First-principles data

Crystal, Symmetry, Theory, Incompressibility [GPa]
orthorhombic Ti2Tl6O6S, #59, r2SCAN+rVV10, 21